Computed values

monoclinic As1 Be2 Ge2 P3 [C2] by r2SCAN => density ρ 3.81 g/cm³, decomposition energy ΔEd (compound minus competing phases) 4 meV atom⁻¹, cohesive energy (E_coh) 3.86 eV per atom